First-principles data

La₂MoO₄(SeO₃)₂ (P-1)
functional: r2SCAN
effective mass mn* for electrons 13° away from [110]: 5.3 m_0
effective mass mn* for electrons 2° away from [1−10]: 10 m_0